Computed values

Crystal, Symmetry, Case, Method, Remark, Result
Al2O3/Al0.25Ga0.75N(0001) interface with a nearby oxygen vacancy, -, "1.1 Å into the amorphous Al2O3 from interface 1, the Ga face, (0001), of Al0.25Ga0.75N against Al2O3, total charge +2, reaction: H in the O vacancy + H on a nearby anion → the vacancy + H2", HSE06 + transition-state theory with a kT/h prefactor, one path at one site in one model; the reactants have a lower arrangement; not checked against measurements, "log10 k_f (k_f in s⁻¹, ZPE-corrected) at 125 °C 7.6; log10 k_f (k_f in s⁻¹, ZPE-corrected) at 400 °C 10.0"
bare W(110), -, "C atom (in C2H6Al; bonded to 3 H and Al) of the adsorbed product of the step AlHMe2 → AlMe2* + H*, coverage 0.88 per nm²", RPBE ΔSCF on r2SCAN+rVV10 geometries, not checked against measurements; the product may have lower forms, "core-level C 1s binding-energy shift (relative to C bonded to 3 H and Al in gaseous AlHMe2, after adding the adsorbate-free surface's work function) -1.68 eV"
[Ga(C2H4NO2)3] in aqueous solution, -, "octahedral, singlet, ligand bound by 3 amine N and 3 carboxyl O; ligand, in any protonation state: glycinate", B3LYP-D4/C-PCM with no outer waters, -, shortest Ga–ligand bond distance among the carboxyl O donors 1.994 Å; longest bond distance between Ga and a carboxyl O of the ligand 2.000 Å; shortest amine N–Ga bond 2.076 Å; longest Ga–N(amine) bond length 2.092 Å
the reaction Al(CH3)2Cl* → Al(CH3)2* + Cl* on Al/Ni-terminated NiAl(110) precovered with 1.2 iPr-dad per nm², -, "1.64 nm² cell, iPr-dad: 1,4-diisopropyl-1,4-diazabutadiene", r2SCAN+rVV10//rev-vdW-DF2, the same calculation in rev-vdW-DF2 missed its lab check on clean surfaces' barriers; the saddle has no imaginary mode on a rigid slab, energy barrier for the surface reaction from the adsorbed initial state 0.13 eV; transition-state energy relative to the gas-phase reactant -1.39 eV
pristine Cu2O(111), -, "C atom (bonded to 3 H and Si; one of 3 alike) of intact adsorbed SiMe3(NMe2), adsorbed at an areal density of 0.81/nm²", PBEsol ΔSCF on r2SCAN+rVV10 geometries, "not checked against measurements; another termination may be more stable; the surface is metastable, as it has a lower form", C 1s core-electron binding energy (CEBE) relative to that of C with 3 H and one Si as bonded neighbours in the free Me3SiNMe2 molecule -0.28 eV
monoclinic HfO2, P21/c, "vacancy of Hf next to a vacancy of O, on the O site with 3 Hf neighbours at a mean 2.08 Å, net spin 0 μB at charge 0 and 1 μB at charge -1, in a metastable form at charge 0", r2SCAN, one charge is never the lowest (negative U); one vibration describes it poorly; such values missed their lab check, "ħΩ (charge 0, 0/-1 configuration coordinate) 38 meV; ħΩ (charge -1, 0/-1 configuration coordinate) 31 meV"
amorphous InGaZnO4 surface model (OH coverage = 6.9 nm⁻²), -, "band of the rock of CH3 bonded to C (mixed with the C-C stretch of CH3 bonded to C; the 3rd highest in wavenumber of 3 such; 2 modes per cell) at the reacting site before the step O-SiH2(NHtBu)* + H2O → O-SiH2(OH)* + tBuNH2 (earlier: SiH2(NHtBu)2 binds at O-H and loses NHtBu as tBuNH2), cell covering 1.2 square nanometres", rev-vdW-DF2, "not checked against measurements; one small patch, and a learned potential made the glass", out-of-plane IR intensity per cell 1.0 km/mol
alpha-quartz silicon(IV) oxide, -, "S_{O}–Ga_{Si}, most stable geometry for each charge state", r2SCAN, not checked against measurements, relaxation volume ΔV_rel of the 0 charge state 22.0 Å^3